Calculated properties

## Sc$_{2}$HfTaC$_{4}$ (P2/m)
r2SCAN results
absolute value of the nuclear quadrupole coupling constant of tantalum: 401 MHz
maximum tantalum nuclear quadrupole resonance (NQR) frequency: 78.7 MHz

## KLiPbSe$_{2}$ (C2/m)
r²SCAN+rVV10 results
absolute value of the nuclear quadrupole coupling constant of lithium: 0.044 MHz
maximum lithium nuclear quadrupole resonance (NQR) frequency: 0.023 MHz
V$_{zz}$ at the Pb nucleus: -21.8 ×10²¹ V/m²
Pb-site field-gradient asymmetry parameter: 0.07